Task: estimate the ωB97M-V//ωB97X-D3(BJ) result for the dissociation of SnH$_3$(SiH$_3$)⁺ into SnH$_3$ and SiH$_3$⁺ in the gas phase (remark: not checked against measurements).
Answer: ΔE of dissociation at 0 K 1.70 eV

Task: estimate the PBE0-D3(BJ) result for the gas-phase reaction BMe2(nPr) → BMe2 + nPr (remark: not checked against measurements).
Answer: bond dissociation enthalpy (BDE) at 298 K 404.3 kJ mol⁻¹ and ΔS$_{rxn}$ at 298 K and 1 bar 190 J/(mol K)

Q: What does PBEsol give for C substituting for Si at the Σ11 (113)[1-10] symmetric tilt grain boundary in fluorite CoSi2 (one solute atom per 0.94 nm²) (remark: not checked against measurements; the fracture surfaces are metastable)?
A: The Rice-Wang change in work of separation per solute atom, solute at its most stable site on either fracture surface (negative if embrittling) is -0.41 eV.

Task: estimate the r²SCAN result for an O atom (bonded to 2 In and 1 Ga; 3.99 Å from the defect) at interstitial H (charge -1; as H on metal; nearest metals Zn at 1.6 Å, In at 2.0 Å, In at 3.3 Å, Ga at 3.4 Å and In at 3.6 Å) in amorphous phase of In-Ga-Zn-O with 2:2:1 cation stoichiometry (remark: not checked against measurements; a learned potential made the glass; usually not the lowest form at this charge; includes a lasting rearrangement of the glass; without the cell's charged background, about 0.2 eV higher per unit of positive charge; with the core hole its sign may differ).
Answer: initial-state chemical shift of the O 1s binding energy from its mean in the defect-free film -0.12 eV and initial-state O 1s core-level binding energy shift relative to the same atom in the defect-free structure -0.11 eV

Task: estimate the HSE06 result for the molecular O$_2$ interstitial defect in amorphous InGaO (In/Ga = 1/2) (mean of sites neighboring voids, ε$_F$ at the CBM, chemical potential set by O$_2$ gas) (remark: a learned potential made the glass; not checked against measurements, and a related check on crystals missed; without dispersion).
Answer: energy required to form the defect in charge state 0 1.53 eV, energy required to form the defect in charge state -1 0.56 eV and energy required to form the defect in charge state -2 -0.07 eV

Task: estimate the r²SCAN+rVV10 result for monoclinic P21/c Hf$_{0.5}$Zr$_{0.5}$O$_2$ co-doped with Sc (12.5%) and Ta (12.5%) on the cation sublattice (zero external stress, random alloy modelled by one Hf$_{12}$Zr$_{12}$Sc$_4$Ta$_4$O$_{64}$ SQS).
Answer: average dynamical charge of Sc, Born (transverse) 3.97 e, average dynamical charge of Hf, Born (transverse) 5.21 e, average dynamical charge of Zr, Born (transverse) 5.28 e, average dynamical charge of Ta, Born (transverse) 6.24 e and average dynamical charge of O, Born (transverse) -2.60 e

Task: estimate the ωB97X-D3(BJ) result for gaseous RuCl2(CO)3 (name: tricarbonyldichlororuthenium).
Answer: charge on the Ru atom from Hirshfeld population analysis (HPA) 0.40 e, Hirshfeld charge on each Cl atom -0.29 e, Hirshfeld q$_{min}$(CO ligand) 0.05 e and most positive Hirshfeld fragment charge of any coordinated CO 0.07 e

Q: What does r²SCAN+rVV10 give for a polar o-phase (Pca21) Hf$_{0.5}$Zr$_{0.5}$O$_2$ (001) film with 6 layers of metal ions and vacuum on both sides ([001] polar axis, layer-by-layer Hf/Zr ordering, H$_2$O adsorption on both faces (1 per face per 26 Å²), faces assigned by as-cut polarity) (remark: not checked against measurements; the film left that phase as it relaxed, and what it became depends on the search)?
A: The ECoN in cation layer 1 (numbered from the positive face of the polarization) is 6.0, the ECoN in cation layer 2 (numbered from the positive face of the polarization) is 6.5, the ECoN in cation layer 3 (numbered from the positive face of the polarization) is 6.4, the ECoN in cation layer 4 (numbered from the positive face of the polarization) is 6.3, the ECoN in cation layer 5 (numbered from the positive face of the polarization) is 6.5 and the ECoN in cation layer 6 (numbered from the positive face of the polarization) is 5.7.

Task: estimate the rev-vdW-DF2//r²SCAN+rVV10 result for the etch step *AlF3 + HF(g) → *AlF3-F + H (on 1 O) (HF splitting its H-F bond) on fluorinated α-Al2O3(0001), with 15.3 bridging F per nm² (1.37 nm² supercell) (remark: not checked against measurements; a lower path may exist; a surface atom is also pulled from its site; the reacting atom has left the lattice).
Answer: reverse barrier height 3.49 eV

Task: estimate the HSE06 (partly with r²SCAN force constants) + T-matrix and Boltzmann transport result for C on Mg's site in MgO (space group Fm-3m) (charge +2, C relaxed off the site, no free-carrier scattering, 1e20 defects/cm³) (remark: the same calculation in r2SCAN missed its lab check on dopants that give free carriers; the defect's scattering is probably a little low).
Answer: ⟨τ$_{ph}$-def⁻¹⟩ at 2 THz 4.3 ns⁻¹, ⟨τ$_{ph}$-def⁻¹⟩ at 3 THz 18 ns⁻¹, ⟨τ$_{ph}$-def⁻¹⟩ at 4 THz 45 ns⁻¹, ⟨τ$_{ph}$-def⁻¹⟩ at 6 THz 230 ns⁻¹, ⟨τ$_{ph}$-def⁻¹⟩ at 8 THz 260 ns⁻¹ and ⟨τ$_{ph}$-def⁻¹⟩ at 12 THz 280 ns⁻¹

Q: What does optB88-vdW//rev-vdW-DF2 give for the reaction SiH4* + Cl* → SiH3* + HCl* on Si-terminated C49-TiSi2(021) (axes a < c < b) (remark: the same calculation in rev-vdW-DF2 missed its lab check; DFT didn't follow the whole path)?
A: The activation barrier from reactants adsorbed at infinite separation is 1.08 eV.

Task: estimate the rev-vdW-DF2 result for a CH$_3$C adsorbate layer on Si-terminated PtSi(011), indexed with b < a < c (1.58 nm² surface supercell) (remark: the surface itself rearranges).
Answer: WF at 8.9 per nm² 3.75 eV and mean Bader partial charge summed over each adsorbate, at 8.9 adsorbates per square nanometer -1.32 e